First-principles data

Y₅RuZn₄ (space group P4/mmm, no. 123); r²SCAN; orbital-resolved DOS at E_F for Y 4d (eV⁻¹ per Y atom) 1.02; orbital-resolved DOS at E_F for Ru 4d (eV⁻¹ per Ru atom) 0.39; orbital-resolved DOS at E_F for Zn 3d (eV⁻¹ per Zn atom) 0.019
HfMo₂ (space group Fd-3m, no. 227); r²SCAN; orbital-resolved DOS at E_F for Hf 5d (eV⁻¹ per Hf atom) 0.40; orbital-resolved DOS at E_F for Mo 4d (eV⁻¹ per Mo atom) 0.41
Sc₄Pd₃Cu (space group P4/mmm, no. 123); r²SCAN; orbital-resolved DOS at E_F for Sc 3d (eV⁻¹ per Sc atom) 0.66; orbital-resolved DOS at E_F for Pd 4d (eV⁻¹ per Pd atom) 0.16; orbital-resolved DOS at E_F for Cu 3d (eV⁻¹ per Cu atom) 0.11
Y₄SnTe₂Se (space group P2/m, no. 10); r2SCAN+rVV10; orbital-resolved DOS at E_F for Y 4d (eV⁻¹ per Y atom) 0.60; orbital-resolved DOS at E_F for Sn 5s (eV⁻¹ per Sn atom) 0.004; orbital-resolved DOS at E_F for Sn 5p (eV⁻¹ per Sn atom) 0.12; orbital-resolved DOS at E_F for Te 5s (eV⁻¹ per Te atom) 0.004; orbital-resolved DOS at E_F for Te 5p (eV⁻¹ per Te atom) 0.078; orbital-resolved DOS at E_F for Se 4p (eV⁻¹ per Se atom) 0.046
Mg₂Pt₅Au (space group Pbam, no. 55); r²SCAN; orbital-resolved DOS at E_F for Pt 5d (eV⁻¹ per Pt atom) 0.88; orbital-resolved DOS at E_F for Au 5d (eV⁻¹ per Au atom) 0.32
HfVInC (space group P6₃mc, no. 186); r²SCAN; orbital-resolved DOS at E_F for Hf 5d (eV⁻¹ per Hf atom) 0.36; orbital-resolved DOS at E_F for V 3d (eV⁻¹ per V atom) 1.05; orbital-resolved DOS at E_F for In 5s (eV⁻¹ per In atom) 0.019; orbital-resolved DOS at E_F for In 5p (eV⁻¹ per In atom) 0.15; orbital-resolved DOS at E_F for C 2p (eV⁻¹ per C atom) 0.055
Cr₂TiS₄ (space group C2/m, no. 12); r²SCAN; orbital-resolved DOS at E_F for Cr 3d (eV⁻¹ per Cr atom) 0.15; orbital-resolved DOS at E_F for Ti 3d (eV⁻¹ per Ti atom) 0.68; orbital-resolved DOS at E_F for S 3p (eV⁻¹ per S atom) 0.035
Gd2SnH2 (space group I4/mmm); r²SCAN; orbital-resolved DOS at E_F for Gd 5d (eV⁻¹ per Gd atom) 0.12; orbital-resolved DOS at E_F for Gd 4f (eV⁻¹ per Gd atom) 0.017; orbital-resolved DOS at E_F for Sn 5s (eV⁻¹ per Sn atom) 0.012; orbital-resolved DOS at E_F for Sn 5p (eV⁻¹ per Sn atom) 0.11; orbital-resolved DOS at E_F for H 1s (eV⁻¹ per H atom) 0.003
FeAl (space group R-3m); r²SCAN; orbital-resolved DOS at E_F for Fe 3d (eV⁻¹ per Fe atom) 0.88; orbital-resolved DOS at E_F for Al 3p (eV⁻¹ per Al atom) 0.16
La₃Ni₂Si₇ (space group Cmmm, no. 65); r²SCAN; orbital-resolved DOS at E_F for La 5d (eV⁻¹ per La atom) 0.29; orbital-resolved DOS at E_F for La 4f (eV⁻¹ per La atom) 0.090; orbital-resolved DOS at E_F for Ni 3d (eV⁻¹ per Ni atom) 0.28; orbital-resolved DOS at E_F for Si 3p (eV⁻¹ per Si atom) 0.23
Mn₅Ga₂Al (space group I4/mmm, no. 139); r²SCAN; orbital-resolved DOS at E_F for Mn 3d (eV⁻¹ per Mn atom) 0.54; orbital-resolved DOS at E_F for Ga 4s (eV⁻¹ per Ga atom) 0.010; orbital-resolved DOS at E_F for Ga 4p (eV⁻¹ per Ga atom) 0.20; orbital-resolved DOS at E_F for Al 3p (eV⁻¹ per Al atom) 0.38
ZrTaPt₄ (space group C2/m, no. 12); r²SCAN; orbital-resolved DOS at E_F for Zr 4d (eV⁻¹ per Zr atom) 0.31; orbital-resolved DOS at E_F for Ta 5d (eV⁻¹ per Ta atom) 0.39; orbital-resolved DOS at E_F for Pt 5d (eV⁻¹ per Pt atom) 0.10
Ca₃Pd₄Ge₄ (space group Immm, no. 71); r²SCAN; orbital-resolved DOS at E_F for Ca 3d (eV⁻¹ per Ca atom) 0.29; orbital-resolved DOS at E_F for Pd 4d (eV⁻¹ per Pd atom) 0.26; orbital-resolved DOS at E_F for Ge 4s (eV⁻¹ per Ge atom) 0.028; orbital-resolved DOS at E_F for Ge 4p (eV⁻¹ per Ge atom) 0.52
Sc₄GeC₂S (space group P-6m2, no. 187); r²SCAN; orbital-resolved DOS at E_F for Sc 3d (eV⁻¹ per Sc atom) 0.074; orbital-resolved DOS at E_F for Ge 4s (eV⁻¹ per Ge atom) 0.023; orbital-resolved DOS at E_F for Ge 4p (eV⁻¹ per Ge atom) 0.35; orbital-resolved DOS at E_F for C 2p (eV⁻¹ per C atom) 0.008; orbital-resolved DOS at E_F for S 3p (eV⁻¹ per S atom) 0.003
TaCoAl₂ (space group P4/mmm, no. 123); r²SCAN; orbital-resolved DOS at E_F for Ta 5d (eV⁻¹ per Ta atom) 0.81; orbital-resolved DOS at E_F for Co 3d (eV⁻¹ per Co atom) 0.52; orbital-resolved DOS at E_F for Al 3p (eV⁻¹ per Al atom) 0.13
La6SnGe2 (space group Immm); r²SCAN; orbital-resolved DOS at E_F for La 5d (eV⁻¹ per La atom) 0.86; orbital-resolved DOS at E_F for La 4f (eV⁻¹ per La atom) 0.074; orbital-resolved DOS at E_F for Sn 5s (eV⁻¹ per Sn atom) 0.011; orbital-resolved DOS at E_F for Sn 5p (eV⁻¹ per Sn atom) 0.13; orbital-resolved DOS at E_F for Ge 4s (eV⁻¹ per Ge atom) 0.012; orbital-resolved DOS at E_F for Ge 4p (eV⁻¹ per Ge atom) 0.15
Ba₂FeO₄ (space group I4/mmm, no. 139); r2SCAN+U; orbital-resolved DOS at E_F for Ba 5d (eV⁻¹ per Ba atom) 0.007; orbital-resolved DOS at E_F for Fe 3d (eV⁻¹ per Fe atom) 0.12; orbital-resolved DOS at E_F for O 2p (eV⁻¹ per O atom) 0.11
ZrNb₃Co₈ (space group P3m1, no. 156); r²SCAN; orbital-resolved DOS at E_F for Zr 4d (eV⁻¹ per Zr atom) 0.69; orbital-resolved DOS at E_F for Nb 4d (eV⁻¹ per Nb atom) 0.84; orbital-resolved DOS at E_F for Co 3d (eV⁻¹ per Co atom) 0.74
Rh₂O₂F₃ (space group C2/c, no. 15); r²SCAN; orbital-resolved DOS at E_F for Rh 4d (eV⁻¹ per Rh atom) 0.49; orbital-resolved DOS at E_F for O 2p (eV⁻¹ per O atom) 0.30; orbital-resolved DOS at E_F for F 2p (eV⁻¹ per F atom) 0.047
Pt₃Au (space group Pm-3m, no. 221); r²SCAN; orbital-resolved DOS at E_F for Pt 5d (eV⁻¹ per Pt atom) 0.99; orbital-resolved DOS at E_F for Au 5d (eV⁻¹ per Au atom) 0.16
Ta₆NbMo₅ (space group Cmmm, no. 65); r²SCAN; orbital-resolved DOS at E_F for Ta 5d (eV⁻¹ per Ta atom) 0.57; orbital-resolved DOS at E_F for Nb 4d (eV⁻¹ per Nb atom) 1.19; orbital-resolved DOS at E_F for Mo 4d (eV⁻¹ per Mo atom) 0.78
La₂IrAl₃ (space group R-3m, no. 166); r²SCAN; orbital-resolved DOS at E_F for La 5d (eV⁻¹ per La atom) 0.45; orbital-resolved DOS at E_F for La 4f (eV⁻¹ per La atom) 0.064; orbital-resolved DOS at E_F for Ir 5d (eV⁻¹ per Ir atom) 0.34; orbital-resolved DOS at E_F for Al 3p (eV⁻¹ per Al atom) 0.16
La3Cu11 (space group Immm); r²SCAN; orbital-resolved DOS at E_F for La 5d (eV⁻¹ per La atom) 0.77; orbital-resolved DOS at E_F for La 4f (eV⁻¹ per La atom) 0.087; orbital-resolved DOS at E_F for Cu 3d (eV⁻¹ per Cu atom) 0.067
Ba₂Pd₄AgGe₃ (space group P-4m2, no. 115); r²SCAN; orbital-resolved DOS at E_F for Ba 5d (eV⁻¹ per Ba atom) 0.49; orbital-resolved DOS at E_F for Pd 4d (eV⁻¹ per Pd atom) 0.27; orbital-resolved DOS at E_F for Ag 4d (eV⁻¹ per Ag atom) 0.058; orbital-resolved DOS at E_F for Ge 4s (eV⁻¹ per Ge atom) 0.043; orbital-resolved DOS at E_F for Ge 4p (eV⁻¹ per Ge atom) 0.72
Ca₂MgAg₃Ga₄ (space group P-4m2, no. 115); r²SCAN; orbital-resolved DOS at E_F for Ca 3d (eV⁻¹ per Ca atom) 0.41; orbital-resolved DOS at E_F for Ag 4d (eV⁻¹ per Ag atom) 0.075; orbital-resolved DOS at E_F for Ga 4s (eV⁻¹ per Ga atom) 0.051; orbital-resolved DOS at E_F for Ga 4p (eV⁻¹ per Ga atom) 0.71
Ba₇In₄ (space group P-6m2, no. 187); r²SCAN; orbital-resolved DOS at E_F for Ba 5d (eV⁻¹ per Ba atom) 0.49; orbital-resolved DOS at E_F for In 5s (eV⁻¹ per In atom) 0.009; orbital-resolved DOS at E_F for In 5p (eV⁻¹ per In atom) 0.68
YPd₆Ge₄ (space group P-6m2, no. 187); r²SCAN; orbital-resolved DOS at E_F for Y 4d (eV⁻¹ per Y atom) 0.75; orbital-resolved DOS at E_F for Pd 4d (eV⁻¹ per Pd atom) 0.24; orbital-resolved DOS at E_F for Ge 4s (eV⁻¹ per Ge atom) 0.042; orbital-resolved DOS at E_F for Ge 4p (eV⁻¹ per Ge atom) 0.39
YScRh₄Ga₂ (space group P4/mmm, no. 123); r²SCAN; orbital-resolved DOS at E_F for Y 4d (eV⁻¹ per Y atom) 0.16; orbital-resolved DOS at E_F for Sc 3d (eV⁻¹ per Sc atom) 0.15; orbital-resolved DOS at E_F for Rh 4d (eV⁻¹ per Rh atom) 0.12; orbital-resolved DOS at E_F for Ga 4s (eV⁻¹ per Ga atom) 0.003; orbital-resolved DOS at E_F for Ga 4p (eV⁻¹ per Ga atom) 0.16
Y₃Sc₅ (space group Pmm2, no. 25); r²SCAN; orbital-resolved DOS at E_F for Y 4d (eV⁻¹ per Y atom) 0.87; orbital-resolved DOS at E_F for Sc 3d (eV⁻¹ per Sc atom) 0.78
Na₃U₂NpN₆ (space group C2/m, no. 12); r²SCAN; orbital-resolved DOS at E_F for U 6d (eV⁻¹ per U atom) 0.009; orbital-resolved DOS at E_F for U 5f (eV⁻¹ per U atom) 2.02; orbital-resolved DOS at E_F for Np 6d (eV⁻¹ per Np atom) 0.030; orbital-resolved DOS at E_F for Np 5f (eV⁻¹ per Np atom) 0.38; orbital-resolved DOS at E_F for N 2p (eV⁻¹ per N atom) 0.028
ScRhZn (space group P-62m, no. 189); r²SCAN; orbital-resolved DOS at E_F for Sc 3d (eV⁻¹ per Sc atom) 0.92; orbital-resolved DOS at E_F for Rh 4d (eV⁻¹ per Rh atom) 0.37; orbital-resolved DOS at E_F for Zn 3d (eV⁻¹ per Zn atom) 0.009
CePt5Sb (space group P-1); r²SCAN; orbital-resolved DOS at E_F for Ce 5d (eV⁻¹ per Ce atom) 0.14; orbital-resolved DOS at E_F for Ce 4f (eV⁻¹ per Ce atom) 1.87; orbital-resolved DOS at E_F for Pt 5d (eV⁻¹ per Pt atom) 0.28; orbital-resolved DOS at E_F for Sb 5s (eV⁻¹ per Sb atom) 0.020; orbital-resolved DOS at E_F for Sb 5p (eV⁻¹ per Sb atom) 0.21